At the PBEsol level, Rh5Co (P4/mmm) shows a calculated bandgap energy of 0.00 eV.
According to r2SCAN, LiCa5Zn5Sn (Imm2) has a lattice parameter a of 5.055 Å, a b-axis length of 15.32 Å, a cell parameter along the c axis of 7.230 Å, a ρ_calc of 3.873 g/cm^3 and a mean NN distance of 2.959 Å.
According to r2SCAN, intermetallic Y3NiZn2Al3 (No. 189) (uniaxial [0001] strain of -2%) has a lattice parameter a of 7.053 Å, a cell parameter along the c axis of 4.060 Å, a ρ_calc of 5.099 g/cm^3, a mean NN distance of 2.719 Å, a distance from zinc to the closest atom in its first coordination shell of 2.805 Å and a longest Zn bond length in the first coordination shell of 2.955 Å.
According to PBEsol, ZnGaAlSe3Te (P1) has a volume per atom of 25.2 A^3/atom.
At the r2SCAN level, CeSF (No. 129) (+1.5% biaxial strain in (001), no Poisson relaxation) shows a spin polarisation near the Fermi level of 98.89 % and a highest spin magnetic moment among all atomic sites of 0.957 μ_B.
At the AM05 level, the indium niobium oxide InNbO4 (No. 13) shows an electron effective mass of 1.06 m0.
At the r2SCAN level, Ga7N5P2 (No. 119) shows a volume per atom of 13.6 A^3/atom.
At the PBEsol level, an ultrathin sheet of titanium chloride TiCl3 shows a calculated bandgap energy of 0.00 eV.
At the r2SCAN level, Ba2Ru3O8 (C2/m) (-2.4% biaxial strain in the (001) plane) shows a DOS within ~0.4 eV of EF of 0.605 states/eV per atom, an energy relative to the unstrained structure of 5.821 meV atom⁻¹ and an avg. in-plane stress (+ = tension) of -2.283 GPa.
At the PET-OMat-S (machine-learned potential) level, intermetallic CrCo5 (No. 189) (remark: without LO-TO splitting) shows a highest-frequency Γ mode without LO–TO splitting of 275 cm^-1.
At the optB86b-vdW level, the titanium niobium silicide TiNb2Si2 (No. 127) ((001)-plane biaxial strain: -2.25%) shows a DOS within ~0.2 eV of EF of 0.288 states/eV per atom.
According to HSE06+D3, C6FI2N3O6 (No. 5) (uniaxial [001] strain of +1%) has a longest F bond length in the first coordination shell of 1.315 Å and a ⟨ε⊥⟩ of -0.481 %.
At the Stillinger-Weber (force field) level, Zn5HgSe3Te3 (No. 156) shows a volume per atom of 26.4 A^3/atom.
At the EAM (force field) level, intermetallic Ag2NiAu9 (No. 12) shows a volume per atom of 16.4 A^3/atom.
At the r2SCAN level, FeS2I (No. 12) ((001)-plane biaxial strain: +4.5%) shows a net magnetization of 0.02 μB per atom.
At the PBEsol+DMFT level, intermetallic Hf2CrMn3 (No. 166) shows a largest lasting magnetic moment of any d shell in the paramagnetic regime of 0.704 μ_B, a largest unscreened (instantaneous) d-shell local moment of 2.138 μ_B and a mass enhancement m*/m of 1.662.